First-principles data

Within r2SCAN, an O atom (bonded to 1 In, 1 Ga and 1 Zn; 2.68 Å from the defect) at interstitial H (charge +1; as a hydroxyl; nearest metals Ga at 2.5 Å, Ga at 2.5 Å, In at 2.8 Å, In at 2.8 Å and Ga at 3.2 Å) in InGaZnO4 (amorphous) (remark: such values missed their lab check; a learned potential made the glass; includes a lasting rearrangement of the glass; the sign means little, as η is near 1) is found to have a nuclear quadrupole coupling constant C_Q of ¹⁷O of -4.91 MHz and an electric-field-gradient (EFG) asymmetry η of 0.91.

BaZrO3 perovskite (1 Mg_Zr + 1 O vacancy per 8 f.u.) (lowest arrangement found, stress-free, space group P4mm, pseudocubic axes a ≤ b ≤ c, single domain at 0 K and fixed strain) was studied in r2SCAN+rVV10 with PBEsol's Born charges and ε∞ (remark: this method missed its lab check; functionals disagree on whether it's polar; its symmetry isn't settled), where its lowest principal static k-value equals 37.8, its intermediate principal static dielectric constant equals 37.8 and its static dielectric constant εs (largest principal component) equals 42.9.

Within r2SCAN+rVV10, initially bare Mo(100), after adsorbing 1.3 Br per nm² (0.79 nm² cell) (remark: a rebuilt layer, which a real surface needn't reach; r2SCAN+rVV10's magnetism here may be an artefact) is found to have an average Bader charge on added Br atoms coordinated to 4 Mo of -0.64 e and a mean Br-Mo bond distance for added Br coordinated to 4 Mo of 2.867 Å.

Within r2SCAN, a Ge dangling bond (backed by two Ge and one Si) with added NH2 near the interface of SiO2 on relaxed Si0.25Ge0.75(001) (0.5 Å into the Si0.25Ge0.75 from interface 2) (remark: one site in one model; this method missed its lab check) is found to have a N-H bond distance, charge state 0 of 1.011 Å, a harmonic N–H stretching wavenumber in charge state 0 of 3580 cm⁻¹, an anharmonic N–H stretch-mode frequency at charge state 0 of 3442 cm⁻¹, a harmonic N-D stretching-mode wavenumber in the 0 charge state of 2616 cm⁻¹ and an anharmonic ν(N-D), q = 0 of 2541 cm⁻¹.

the reactant complex of the gas-phase protolysis Co(tmeda)Cl2 + CH3CH(CH3)OH → Co(CH3CH(CH3)O)(tmeda)Cl + HCl (quartet; tmeda: tetramethylethylenediamine) was studied in ωB97X-D3(BJ), where its entropy difference ΔS vs. free reactants (298 K, 1 bar) equals -184.3 J/(mol K), its Hirshfeld partial charge summed over the first reactant's atoms equals -0.08 e and its net spin population on the first reactant fragment equals 2.97.

the reaction Ru(dmbd)(CO)3* → Ru(CH3C(CH2)C(CH2)CH2)(CO)3* + H* on Ru(10-15) precovered with 11.8 H per nm² (1.69 nm² cell, dmbd: 2,3-dimethylbutadiene) was studied in rev-vdW-DF2 (remark: this method missed its lab check on clean surfaces' barriers; an adsorbed state may be short-lived; it may split as it lands), where its activation barrier relative to the adsorbed reactant equals 1.53 eV.

perovskite-structured KTaO3 ((111) film at +2% biaxial strain, space group Cm, pseudocubic axes a ≤ b ≤ c) was studied in PBEsol on r2SCAN+rVV10 geometries (remark: not checked against measurements), where its average a-axis dynamical effective charge of potassium equals 1.15 e, its average Z*bb(K) equals 1.15 e, its mean Born effective charge Z*cc of K equals 1.15 e, its average a-axis dynamical effective charge of tantalum equals 8.52 e, its average Z*bb(Ta) equals 8.52 e and its mean Born effective charge Z*cc of Ta equals 8.39 e.

Within HSE06 ΔSCF on r2SCAN+rVV10 geometries, a Cl atom (in CH3AlCl; bonded to Al, and to Si of the surface) of reacted AlMe2Cl (split into CH3AlCl (on Si) and CH3 (on Si)) on bare Si(111), with adatoms and rest atoms (2×2) (coverage 0.65 per nm²) (remark: its lab check passed, but had no case like this; the real surface's full reconstruction is left out; other products may be lower) is found to have a Cl 2p3/2 core ionization energy (relative to the vacuum level of the surface with no adsorbate, calibrated using one experimental peak) of 204.63 eV.

Within RPBE ΔSCF on r2SCAN+rVV10 geometries, a Cl atom (bonded to 3 Co of the surface) of the adsorbed product of the step TiCl4 → TiCl3* + Cl* on bare Co(0001) (coverage 1.19 per nm²) (remark: its lab check passed, but had no case like this; the product may have lower forms) is found to have a Cl 2p3/2 binding energy (referenced to the Fermi level, calibrated to one measured line) of 198.66 eV.

Within LDA, AlN in the NaCl (B1) structure containing 8.33% boron and 8.33% lanthanum on the metal sites (stress-free, one quasi-random Al40B4La4N48 cell) (remark: the same calculation in r2SCAN+rVV10 missed its lab check) is found to have an energy relative to the wurtzite phase of 333.0 meV per formula unit.

Within PBEsol on HSE06 geometries, an N vacancy (charge 0; spin moment 1 μB; 0.4 Å into the amorphous Si4O5N2 from the interface; nearest its centre are Si at 1.4 Å, Si at 1.5 Å and Si at 2.0 Å) in a stack of Si4O5N2/Si(001) stack (remark: atoms' shifts narrowly missed their lab check; one small model of the interface) is found to have an initial-state shift in the 1s binding energy of one oxygen atom caused by the defect centered 3.5 Å away of 0.06 eV, an initial-state shift in the 2p binding energy of one silicon atom caused by the defect centered 3.7 Å away of 0.09 eV, a defect-induced Si 2p XPS binding energy shift in the initial-state approximation, averaged over the 2 atoms forming the lower-valued of 2 sets located 3.8 Å from the center of the defect of 0.00 eV and a defect-induced Si 2p core-level binding energy shift (initial-state approximation, single atom at 3.8 Å from the defect centre, higher-valued of 2 groups there) of 0.08 eV.

a bilayer of BiTeCl (Te-Bi-Cl from the bottom) on BiTeCl (Cl-Bi-Te from the bottom) midway between AcB CaB and AcB AbC stacking (sites lettered from the bottom, anions in capitals) was studied in r2SCAN+rVV10 (remark: not checked against measurements), where its energy relative to AcB CaB stacking equals 21.21 meV per unit cell and its interlayer gap Δz between the interfacial atomic planes equals 3.472 Å.

An ordered monolayer of the phosphonic acid C4H11O3P (R-PO(OH)2 → RPO3H* + H*, R = butyl, H* on a surface anion) on bare rutile SnO2(110) was studied in rev-vdW-DF2 (remark: not checked against measurements; sensitive to the slab's thickness; a small difference, which magnifies errors; at one density or more, not every molecule is bonded to the surface; at one density or more, protons moved, so the layer isn't quite the equation's product; at one density or more, a proton has passed between the heads, so the equation gives their average form), where its reaction energy per additional molecule as coverage goes from 3.11 to 4.66 nm⁻² (negative if favourable) equals -1.4 eV.

Nitrogen on the oxygen site adjacent to nitrogen on the oxygen site in hexagonal La2O3 in P-3m1, No. 164 (charge +2, spin 1, on the O site with 6 La at a mean 2.73 Å and the O site with 4 La at a mean 2.39 Å, about Cs symmetry, nucleus: O with 6 La at 2.61 to 2.88 Å, 4.11 Å from the atom with the most spin, mean of 2 alike) was studied in PBEsol on HSE06 geometries, where its ¹⁷O isotropic hyperfine coupling constant equals -0.62 MHz, its anisotropic ¹⁷O hyperfine coupling constant b (A∥ = a + 2b) equals -0.71 MHz, its electric quadrupole interaction constant eQV_zz/h of O-17 equals 0.51 MHz and its net unpaired spin inside the atomic Voronoi polyhedron equals 0.011 electrons.

Within r2SCAN on r2SCAN+rVV10 geometries, a surface O atom (bonded to Si, and to P of the adsorbate; 0.1 Å above the adsorbate-free surface's top heavy atom) beside the adsorbed product of the step O-H* + PO(OMe)3 → O-PO(OMe)2* + MeOH on (101) surface of α-cristobalite SiO2 with a single-silanol density of 4.9 nm⁻² (coverage 0.61 per nm²) (remark: the product may have lower forms) is found to have a ground-state Bader charge of O of -1.59 e and a Q_Bader of O (final state, incl. core-hole charge) of -0.90 e.

A vacancy on the nitrogen sublattice adjacent to germanium on the aluminum site in AlN (net spin 1 μB at charge +1 and 0 μB at charge 0) was studied in HSE06 (remark: such barriers missed their lab check, and real ones can be far lower), where its classical electron capture barrier at charge +1 from the configuration coordinate diagram equals 0.64 eV, its Marcus barrier for electron capture in charge state +1 equals 0.61 eV and its Marcus hole-capture barrier, q = 0 equals 2.07 eV.

Within rev-vdW-DF2, a bilayer of GaSe-type Ga2SeTe (Te-Ga-Ga-Se from the bottom) on SnSe2 in AbC BaaB stacking (sites lettered from the bottom, anions in capitals, strained to a common lattice) (remark: not checked against measurements; rough, as the gap is nearly or fully closed) is found to have a valence band edge Ev relative to the vacuum above the top surface of -5.442 eV and an EC − E_vac,top of -5.518 eV.

Within optB88-vdW//rev-vdW-DF2, the reaction Si3H8* + I* → SiH3SiH2SiH2* + HI* on Si-terminated Mo3Si(110) precovered with 5.9 I per nm² (1.35 nm² cell) (remark: the same calculation in rev-vdW-DF2 missed its lab check on clean surfaces' barriers; it may split as it lands; the layer rearranges into a higher form than its reference, and a lower one may exist) is found to have an activation energy Ea (reference: reactants adsorbed separately) of 2.00 eV.

The etch step *In + *PH2 + HF(g) → *In-F + PH3(g) (HF turning PH2 into PH3; once the site has reacted with 2 HF) on bare (110) surface of InP (1.47 nm² cell) was studied in r2SCAN+rVV10 (remark: not checked against measurements; other bonds change too), where its rxn energy (sep. reactants → sep. products, best site found) equals -0.16 eV.

Within PBEsol ΔSCF on r2SCAN+rVV10 geometries, a C atom (in C4H9O; bonded to O and 3 C) of the adsorbed product of the step OH* + tBuOH → OtBu* + H2O on hydroxylated (0001) slab of wurtzite ZnO (bridging OH: 5.6 nm⁻²) (coverage 0.92 per nm²) (remark: the slab has an unscreened polarization field; the slab's own field lowers the top's lines by roughly 0.2 eV against the substrate's; the product may have lower forms) is found to have a C 1s core ionization energy (relative to the vacuum level of the surface with no adsorbate, calibrated using one experimental peak) of 290.02 eV.

Within RPBE on r2SCAN geometries, bismuth diffusion via vacancies in TiC in Fm-3m, No. 225 (on C's site, paired with a vacancy of C, rich limits set by the pure elements or spontaneous vacancies, ignoring other compounds) (remark: the same calculation in r2SCAN missed its lab check; diffusion in real samples may be far faster) is found to have an activation energy of diffusion with equilibrium vacancies, Ti-rich of 2.72 eV and an activation energy of diffusion with equilibrium vacancies, C-rich of 3.22 eV.

a rearranged, initially bare m-ZrO2(001) slab with O replaced at an areal density of 8.4 nm⁻² by 2 F per O (1.07 nm² cell) was studied in r2SCAN+rVV10 (remark: a rebuilt layer, which a real surface needn't reach; from a provisional projection), where its mean ICOHP of the intact Zr–O back bonds before modification, for surface Zr bonded to 4 F of the added atoms equals -3.84 eV and its avg. ICOHP (Zr–O back bonds, intact), after modification, surface Zr bound to 4 added F equals -3.83 eV.

The ligand transfer F* + Si(CH3)3(NMe2) → NMe2* + SiF(CH3)3, which hands NMe2 to a top In atom (originally bonded to 6 F) on InF3(01-12) (1.17 nm² cell) was studied in r2SCAN+rVV10, where its length of the newly formed N-In bond in the product equals 2.23 Å.

V_O defect in the interface region of HfO2 on Ge(001) (0.4 Å into the amorphous HfO2 from interface 1, the upper (001) face of Ge against HfO2, at a site bonded to 2 Ge + 1 Hf) was studied in HSE06 (remark: one site in one model; this method missed its lab check), where its a_iso (73Ge, atom with the most spin, q = -1) equals -295.8 MHz.

Within rev-vdW-DF2, SiH2CH3 adsorbed on Si-terminated IrSi(011) (axes b < a < c) precovered with 19.1 Ir per nm² (1.57 nm² cell) (remark: an adsorbed state may be short-lived) is found to have a net Bader charge of the adsorbate of 0.52 e, a change in surface work function after adsorption of -0.11 eV and an upper end of the adsorbate's harmonic vibrational spectrum of 3014 cm⁻¹.

Within CCSD(T)//ωB97X-D3(BJ), the gas-phase dissociative ionization e⁻ + GeHEt3 → GeEt3 + H⁺ + 2 e⁻ (remark: not checked against measurements) is found to have a thermodynamic energy threshold E_thr at 0 K of 17.26 eV.

solid Fe(C11H11ClSi) (C11H11ClSi has SMILES C[Si](Cl)(c1ccc[cH-]1)c1ccc[cH-]1) (molecular crystal, space group Cc, 2 formula units per primitive cell) was studied in rev-vdW-DF2 (remark: this method missed its lab check on differences between like compounds; probably too high, as the crystal has no thermal expansion or disorder), where its molar entropy of sublimation at T = 298 K and p = 1 bar equals 193 J/(mol K).

the reaction AlH2(EtCp)* → AlH(EtCp)* + H* on Al-terminated Ni2Al3(10-11) was studied in RPBE//rev-vdW-DF2 (remark: this method puts whole depositions too far uphill; an adsorbate's ring lies on the surface, and has nearly left its metal), where its ΔrE for separately adsorbed species equals -0.77 eV.

HfO2:(Al,P) in the polar Pca2₁ phase, on 3.12% and 3.12% of cation sites respectively (stress-free, one quasi-random Hf30AlPO64 cell, single domain, axis 1 the long one and 3 along the polarization as counted from fluorite) was studied in HSE06 (remark: not checked against measurements; a more distorted form of the stress-free polar phase is lower), where its piezoelectric stress coefficient e33 equals -1.59 C m⁻², its piezoelectric stress coefficient e31 equals -2.82 C m⁻², its piezoelectric stress coefficient e32 equals -1.82 C m⁻², its piezoelectric stress coefficient e15 equals -0.43 C m⁻² and its piezoelectric stress coefficient e24 equals 0.59 C m⁻².

Lithium on the zinc site in ordered Mg0.5Zn0.5O in Pmc2_1, No. 26 (an ordered alloy, in the growth that favours it most, with chemical potentials relative to the elements of -2.48 eV for Li and -2.18 eV for Zn) was studied in r2SCAN with HSE06 band edges + a polaron self-interaction correction (remark: the host itself is unstable; the chemical potentials are unsure; not checked against measurements), where its formation energy (charge 0, Fermi level at VBM) equals 1.71 eV.

Within PW6B95-D3(BJ)//ωB97X-D3(BJ), the reaction of RhH(CO)4 with HBr to form RhBr(CO)4 and H2 in the gas phase (remark: the same calculation in ωB97M-V missed its lab check on transition metals' reaction enthalpies) is found to have a ΔrH(298 K) of -23.4 kJ mol⁻¹.

Within HSE06 ΔSCF on r2SCAN geometries, the O atom (of those within 4 Å) whose 1s level changes most at an O vacancy (charge 0) in In-Ga-Zn oxide (amorphous, 5:1:6 metal atomic ratio) (remark: not checked against measurements; a learned potential made the glass; some sites may ionize in a larger cell; some sites include a lasting rearrangement of the glass) is found to have an O 1s core-level shift (CLS) from the mean O 1s binding energy of the defect-free film, averaged over the 5 sites with 1 In and 3 Zn nearest neighbours of 0.05 eV.